rev-vdW-DF2 predicts that Sc(Me-amd)Cp2 adsorbed on Sc/Si-terminated ScSi(010) (axes c < a < b) (Me-amd: N,N'-dimethylacetamidinate) (remark: an adsorbate's ring lies on the surface, and has nearly left its metal; some starts fell apart, so it may be short-lived) has a longest C–N bond in the adsorbed species of 1.46 Å, a longest Sc–C bond in the adsorbed species of 2.81 Å, a longest C–C bond in the adsorbed species of 1.50 Å and a d_Sc–H of the adsorbed species of 2.25 Å.